Simulation summary

[r²SCAN] Hf2Sn (Pnma): density = 12.25 g/cm³, energy above competing phases = 28 meV/atom, cohesive energy = 5.69 eV/atom, states at Fermi level = 0.65 per eV per atom
[r²SCAN] La2Pd21P6 (Fm-3m): density = 9.87 g/cm³, energy above competing phases = -32 meV/atom, cohesive energy = 4.62 eV/atom, states at Fermi level = 0.28 per eV per atom
[r²SCAN] Sr4CaGe3 (I4/mcm): density = 3.96 g/cm³, energy above competing phases = 12 meV/atom, cohesive energy = 3.30 eV/atom, states at Fermi level = 0.10 per eV per atom
[GGA-PBEsol] Sr3Cu2Si3 (Amm2): density = 3.95 g/cm³, energy above competing phases = 141 meV/atom, states at Fermi level = 0.62 per eV per atom
[r²SCAN] Pt2Ge3 (Pnma): density = 11.48 g/cm³, energy above competing phases = -26 meV/atom, cohesive energy = 5.01 eV/atom, states at Fermi level = 0.21 per eV per atom
[GGA-PBEsol] BaPdSi3 (I4mm): density = 5.65 g/cm³, energy above competing phases = -53 meV/atom, states at Fermi level = 0.34 per eV per atom
[r²SCAN] Ag2GaAlO4 (P-3m1): density = 6.80 g/cm³, energy above competing phases = 8 meV/atom, cohesive energy = 4.74 eV/atom
[r2SCAN+rVV10] Ga2SiTe (I-42d): density = 4.80 g/cm³, energy above competing phases = 28 meV/atom, cohesive energy = 3.52 eV/atom
[r2SCAN+rVV10] CsIOF4 (Pnma): density = 4.31 g/cm³, energy above competing phases = -53 meV/atom, cohesive energy = 3.18 eV/atom
[r²SCAN] ThMgCd4 (P6/mmm): density = 8.16 g/cm³, energy above competing phases = -4 meV/atom, cohesive energy = 2.16 eV/atom, states at Fermi level = 0.45 per eV per atom
[GGA-PBEsol] TiVSnC (P63mc): density = 6.90 g/cm³, energy above competing phases = 8 meV/atom, states at Fermi level = 0.72 per eV per atom
[r2SCAN+U] Mg2VO3 (C2/m): density = 4.28 g/cm³, energy above competing phases = 0 meV/atom
[r2SCAN+rVV10] GaAs: density = 5.34 g/cm³, energy above competing phases = -441 meV/atom, cohesive energy = 3.49 eV/atom [lab value: density = 5.31 g/cm³ (zincblende, 300 K), cohesive energy = 146 kcal/mol (ZnS type, atomization enthalpy at 298 K, thermochemical cycle)]
[r²SCAN] Y2Ir3Si (R-3m): density = 12.49 g/cm³, energy above competing phases = 22 meV/atom, cohesive energy = 6.72 eV/atom, states at Fermi level = 0.56 per eV per atom
[r²SCAN] Co2Ga3 (P-3m1): density = 8.06 g/cm³, energy above competing phases = 33 meV/atom, cohesive energy = 3.76 eV/atom, states at Fermi level = 0.62 per eV per atom
[r²SCAN] Ba3Ga4O9 (P-1): density = 5.17 g/cm³, energy above competing phases = -19 meV/atom, cohesive energy = 5.22 eV/atom
[optB86b-vdW] Ge2Te3 (P-31m): density = 5.97 g/cm³, energy above competing phases = 48 meV/atom, states at Fermi level = 0.43 per eV per atom
[r²SCAN] MnCuSb2 (P-3m1): density = 7.42 g/cm³, energy above competing phases = 45 meV/atom, cohesive energy = 3.12 eV/atom, states at Fermi level = 0.40 per eV per atom
[HSEsol] AgCu2SbTe4 (I-4): density = 6.29 g/cm³, energy above competing phases = 28 meV/atom
[r2SCAN+rVV10] BaCdF4 (Cmc21): density = 5.44 g/cm³, energy above competing phases = 39 meV/atom, cohesive energy = 4.49 eV/atom
[r²SCAN] Ag4TeSe5 (I4/m): density = 7.24 g/cm³, energy above competing phases = 16 meV/atom, cohesive energy = 2.72 eV/atom, states at Fermi level = 0.45 per eV per atom
[r²SCAN] BeGeP2 (I-42d): density = 3.41 g/cm³, energy above competing phases = -41 meV/atom, cohesive energy = 3.95 eV/atom
[r²SCAN] Y2Cu2Sn (P4/mbm): density = 6.71 g/cm³, energy above competing phases = 55 meV/atom, cohesive energy = 4.35 eV/atom, states at Fermi level = 0.54 per eV per atom
[r2SCAN+rVV10] Li2SrSiTe4 (I-42m): density = 4.48 g/cm³, energy above competing phases = -3 meV/atom, cohesive energy = 3.50 eV/atom
[r2SCAN+rVV10] Be2Pb2AsP3 (C2): density = 5.85 g/cm³, energy above competing phases = 181 meV/atom, cohesive energy = 3.55 eV/atom
[r²SCAN] Sc11Se12 (Cmmm): density = 4.94 g/cm³, energy above competing phases = 16 meV/atom, cohesive energy = 5.12 eV/atom, states at Fermi level = 0.55 per eV per atom
[r2SCAN+rVV10] La4CoIn (C2/m): density = 6.88 g/cm³, energy above competing phases = 27 meV/atom, cohesive energy = 4.35 eV/atom, states at Fermi level = 0.84 per eV per atom
[r2SCAN+U] MgMo2O4 (Fd-3m): density = 5.49 g/cm³, energy above competing phases = -4 meV/atom
[r²SCAN] Mn3Fe3(PO4)4 (P21): density = 3.86 g/cm³, energy above competing phases = 26 meV/atom, cohesive energy = 5.31 eV/atom
[r²SCAN] NaGaGe2O6 clinopyroxene: density = 4.87 g/cm³, energy above competing phases = -6 meV/atom, cohesive energy = 4.82 eV/atom
[r²SCAN] Fe8In2Sn (C2/m): density = 8.44 g/cm³, energy above competing phases = 113 meV/atom, cohesive energy = 4.01 eV/atom, states at Fermi level = 0.47 per eV per atom
[r2SCAN+U] Bi17W3O33 (P1): density = 9.01 g/cm³, energy above competing phases = 53 meV/atom